Computed values

ordered Ga0.2Al0.8As in I-4, #82, start: r²SCAN; G0W0 from r2SCAN; least direct gap by G0W0 from r2SCAN: 2.91 eV; excess of the least direct gap over the band gap by G0W0 from r2SCAN: 0.51 eV
InRbBr2 in Pnma, #62, start: r²SCAN; G0W0 from r2SCAN; least direct gap by G0W0 from r2SCAN: 1.97 eV; excess of the least direct gap over the band gap by G0W0 from r2SCAN: 0.00 eV